DFT results

[PBEsol] nickel aluminum sulfide NiAlS2 (I-42d), (110) face, 3.7 Å thin film: surface energy γ = 0.52 J m⁻²
[LDA+U] Ni2PtF8 (C2/m), (001) surface, 4.2 Å film (remark: not the ground state; doubtful: it includes the strain energy of another functional's geometry): surface energy γ = 0.49 J m⁻²
[PBEsol] lithium barium phosphide LiBaP (P-6m2), (11-20) face, 17.5 Å thin film: surface energy γ = 0.76 J m⁻²
[HSE06] tantalum chromium boride TaCrB4 (P6/mmm), (11-20) face, 7.6 Å thin film (remark: doubtful: it includes the strain energy of another functional's geometry): surface energy γ = 3.40 J m⁻²
[PBEsol] Ba6O5F (010) surface (C2/m), 11.6 Å thin film: surface energy γ = 0.87 J m⁻²
[BEEF-vdW] MoNi3 intermetallic (P63/mmc), (10-10) face, 4.3 Å thin film (remark: doubtful: it includes the strain energy of another functional's geometry): surface energy γ = 2.26 J m⁻²
[r2SCAN+SOC] LaRhGa (P-62m), (10-10) surface, 12.3 Å film (remark: doubtful: it includes the strain energy of another functional's geometry): surface energy γ = 1.13 J m⁻²
[PBEsol] WRh3 intermetallic (Pmmn), (001) face, 9.5 Å thin film: surface energy γ = 2.83 J m⁻²
[SG4] Ta2CoAl3 intermetallic (P63/mmc), (10-10) face, 13.2 Å thin film (remark: doubtful: it includes the strain energy of another functional's geometry): surface energy γ = 2.35 J m⁻²
[r2SCAN+D3(BJ)-ATM] Sr3SSe2 (11-20) surface (P-3m1), 10.8 Å thin film: surface energy γ = 0.96 J m⁻²
[r2SCAN] Fe4Pt5Ni4 intermetallic (I4/m), (101) face, 10.3 Å thin film: surface energy γ = 2.34 J m⁻²
[r2SCAN+SOC] CaPtAl2 (R3m), (11-20) surface, 6.5 Å film (remark: doubtful: it includes the strain energy of another functional's geometry): surface energy γ = 1.25 J m⁻²
[HSEsol] Nb4InC2Se (11-20) surface (P-6m2), 6.5 Å thin film (remark: doubtful: it includes the strain energy of another functional's geometry): surface energy γ = 2.32 J m⁻²
[HSEsol] Ag3Al7 intermetallic (C2/m), (110) face, 8.7 Å thin film (remark: doubtful: it includes the strain energy of another functional's geometry): surface energy γ = 0.96 J m⁻²
[LDA] FeCo4 intermetallic (I4/m), (101) face, 7.6 Å thin film (remark: doubtful: it includes the strain energy of another functional's geometry): surface energy γ = 3.21 J m⁻²
[r2SCAN+SOC] Sc4Ag2ZnGa intermetallic (R-3m), (11-20) face, 11.8 Å thin film (remark: doubtful: it includes the strain energy of another functional's geometry): surface energy γ = 1.32 J m⁻²
[PET-MAD-S 1.6 (machine-learned potential)] SrAgCu intermetallic (I-4m2), (100) face, 8.5 Å thin film: surface energy γ = 0.81 J m⁻²
[PBEsol] ScHfRhZn intermetallic (P4mm), (110) face, 6.9 Å thin film: surface energy γ = 1.65 J m⁻²
[HSE06] strontium palladium oxide Sr2PdO4 (Pbam), (010) face, 14.6 Å thin film: surface energy γ = 1.52 J m⁻²
[PBEsol+D3(BJ)] strontium selenate (001) surface (P21/c), 3.5 Å thin film (remark: doubtful: it includes the strain energy of another functional's geometry): surface energy γ = 0.53 J m⁻²
[SevenNet-0 (machine-learned potential)] CoCu2 intermetallic (P2/m), (001) face, 6.2 Å thin film: surface energy γ = 1.58 J m⁻²
[r2SCAN] La2Rh2Ga intermetallic (Cmce), (110) face, 10.1 Å thin film: surface energy γ = 1.12 J m⁻²
[HSE06] Ag2CdSiTe4 (100) surface (I-42m), 9.4 Å thin film: surface energy γ = 0.47 J m⁻²
[WC] kotulskite (palladium monotelluride) (P63/mmc), (10-10) face, 7.2 Å thin film (remark: doubtful: it includes the strain energy of another functional's geometry): surface energy γ = 0.53 J m⁻²
[r2SCAN] RuCo4Ni intermetallic (Amm2), (110) face, 6.4 Å thin film: surface energy γ = 2.58 J m⁻²
[r2SCAN+SOC] tantalum molybdenum nitride TaMoN (P4/nmm), (110) face, 6.5 Å thin film: surface energy γ = 2.58 J m⁻²
[PBEsol] Sc3Pd2 (P4/mmm), (101) surface, 12.8 Å film: surface energy γ = 1.63 J m⁻²
[AM05] ZrCoPt2 intermetallic (I4/mmm), (100) face, 7.8 Å thin film (remark: doubtful: it includes the strain energy of another functional's geometry): surface energy γ = 2.71 J m⁻²
[PBEsol] MoAs2 (C2/m), (110) surface, 12.1 Å film: surface energy γ = 1.30 J m⁻²
[PBEsol] aluminum silicide Al5Si (P-62m), (10-10) face, 12.7 Å thin film: surface energy γ = 1.11 J m⁻²
[r2SCAN] tin ditelluride (110) surface (Pa-3), 5.3 Å thin film (remark: doubtful: it includes the strain energy of another functional's geometry): surface energy γ = 0.14 J m⁻²
[PBEsol] Au3AgSn2 intermetallic (Cmcm), (100) face, 12.0 Å thin film (remark: doubtful: the cells may differ in a second way, such as a distortion that only some of them made, so their differences needn't come from the stated change): surface energy γ = 0.55 J m⁻²